Simulation summary

Crystal & Space group & Case & Theory & Remark & Change of the net moment by a vacancy [μB] \\
\hline
Cr₂Li₄Si₃O₁₀ & C2/c & neutral point defect V(O) & r2SCAN+U & - & 0.00 \\
Bi₄Ra₃Li₄ & Immm & neutral point defect V(Ra) & r2SCAN+rVV10 & - & 0.00 \\
Nb₃₆O₃₇ & Cmmm & neutral point defect V(O) & r2SCAN & - & 0.00 \\
IrHo & Pm3̄m & neutral point defect V(Ho) & r2SCAN & 4f moments left out & 0.00 \\
Al₂Ga₃Y₃O₁₂ & Ia3̄d & neutral point defect V(O) & r2SCAN & - & 0.00 \\
Pt₈Mg & I4/mmm & neutral point defect V(Pt) & r2SCAN & - & 0.00 \\
lithium hafnate & C2/c & neutral point defect V(O) & r2SCAN & - & 0.00 \\
Si₃C₃H₄ & Imm2 & neutral point defect V(Si) & r2SCANh & - & 0.00 \\
Mo₆MgCaS₈ & P1 & neutral point defect V(S) & r2SCAN+rVV10 & - & 0.00 \\
GaAgSc₂ & Fm3̄m & neutral point defect V(Ga) & r2SCAN & - & 0.00 \\
double perovskite NbLa₂LiO₆ & - & neutral point defect V(O) & HSE06 & - & 0.00 \\
In2AlSb3 & I-4m2 & neutral In vacancy & r2SCAN+rVV10 & - & 0.00 \\